CuInF6 (R-3), at 600 K / DFT (r2SCAN) / phononic part of the thermal conductivity for heat flow along the crystallographic a axis: 3.1 W/m-K / κL,b: 3.1 W/m-K / κL along c: 4.3 W/m-K
ScNbIr2Bi2 (Pmn21) / DFT (r2SCAN) / one-dimensional r.m.s. amplitude of vibration of scandium atoms at 0 K: 0.043 angstrom / one-dimensional r.m.s. amplitude of vibration of niobium atoms at 0 K: 0.033 angstrom / one-dimensional r.m.s. amplitude of vibration of iridium atoms at 0 K: 0.029 angstrom / one-dimensional r.m.s. amplitude of vibration of bismuth atoms at 0 K: 0.029 angstrom
KPrSiSe4 (P21) / r2SCAN+rVV10 and r2SCAN / frequency of the most intense IR-active phonon: 455 cm-1 / IIR of the strongest band: 340 km/mol / infrared intensity sum: 1423 km/mol / frequency of the highest polar LO mode: 474 cm-1
Ca2RhAgN (P4/mmm) / DFT (r2SCAN) / resistivity ρ at 300 K: 8 micro-ohm cm